Computed values

- cubic LaCoO3 (space group No. 221), at 7.5 GPa: r2SCAN+rVV10 (remark: doubtful) highest spin magnetic moment among all atomic sites 1.489 μB
- AgCrSeTe (space group No. 160): GGA-PBEsol highest spin magnetic moment among all atomic sites 2.951 μB
- H4MnO2BrCl (space group Cm), +1% uniaxial strain along [010]: HSE06 hybrid DFT highest spin magnetic moment among all atomic sites 4.599 μB
- MnPtF6 (space group No. 148): HSEsol (remark: not the ground state) highest spin magnetic moment among all atomic sites 4.122 μB